Crystal & Symmetry & System & Functional & Remark & Result \\
\hline
Mg4ZnIn5 & P-1 & (001) surface, 13.5 Å film & r2SCAN & doubtful & electronic DOS in a window of about ±0.2 eV centered on the Fermi energy 0.374 states/eV per atom \\
TiRu3Al2 & P4/mmm & - & HSE06 & - & electronic DOS in a window of about ±0.2 eV centered on the Fermi energy 0.429 states/eV per atom \\
CaIr2Sn2 (110) & P4/nmm & d_slab = 6.5 Å & r2SCAN+rVV10 & - & electronic DOS in a window of about ±0.2 eV centered on the Fermi energy 0.495 states/eV per atom \\
YAuIn (10-10) & P-62m & d_slab = 13.2 Å & MVS & - & electronic DOS in a window of about ±0.2 eV centered on the Fermi energy 0.606 states/eV per atom \\
YAlSi (10-10) & P-62m & d_slab = 6.0 Å & r2SCAN+SOC & - & electronic DOS in a window of about ±0.2 eV centered on the Fermi energy 0.356 states/eV per atom \\
HfTi2Al2 (100) & P4/mbm & d_slab = 7.4 Å & HSE06 & - & electronic DOS in a window of about ±0.2 eV centered on the Fermi energy 0.648 states/eV per atom \\
YWO4 (010) & Cmmm & d_slab = 3.4 Å & LDA & - & electronic DOS in a window of about ±0.2 eV centered on the Fermi energy 0.588 states/eV per atom \\
V2RhPd2 & I4/mmm & (110) surface, 5.7 Å film & r2SCAN & - & electronic DOS in a window of about ±0.2 eV centered on the Fermi energy 1.126 states/eV per atom \\
CrPd4 (110) & I4/m & d_slab = 4.3 Å & r2SCAN & not the ground state & electronic DOS in a window of about ±0.2 eV centered on the Fermi energy 0.945 states/eV per atom; near-EF spin polarization 54.36 %; largest on-site spin moment 3.422 μ_B \\
CaIr2GaSi (100) & P4/nmm & d_slab = 4.1 Å & SCAN+rVV10 & doubtful & electronic DOS in a window of about ±0.2 eV centered on the Fermi energy 0.489 states/eV per atom \\
manganese ditelluride & P-3m1 & - & r2SCAN+rVV10 & - & electronic DOS in a window of about ±0.2 eV centered on the Fermi energy 0.396 states/eV per atom; average vF 6.263 10⁵ m/s; near-EF spin polarization 66.76 %; Hill-averaged shear modulus GH 13.56 GPa; modulus of elasticity (Hill average) 36.04 GPa; elastic modulus C11 74.43 GPa \\
Ti2Co (001) & I4/mmm & d_slab = 9.5 Å & PBEsol & - & electronic DOS in a window of about ±0.2 eV centered on the Fermi energy 1.393 states/eV per atom \\
BaPtGa2 & R-3m & (11-20) surface, 8.6 Å film & r2SCAN & - & electronic DOS in a window of about ±0.2 eV centered on the Fermi energy 0.793 states/eV per atom \\
Sc6Ga2N (111) & Fm-3m & d_slab = 15.0 Å & HSE06 & - & electronic DOS in a window of about ±0.2 eV centered on the Fermi energy 0.642 states/eV per atom \\
ScTi3 & Pmmn & - & r2SCAN & - & electronic DOS in a window of about ±0.2 eV centered on the Fermi energy 0.954 states/eV per atom \\
TiHg & - & (101) film, about 14 Å thick, with Pd for the outermost Hg & HSE06 & - & electronic DOS in a window of about ±0.2 eV centered on the Fermi energy 0.405 states/eV per atom; near-EF spin polarization 8.15 %; largest on-site spin moment 1.564 μ_B \\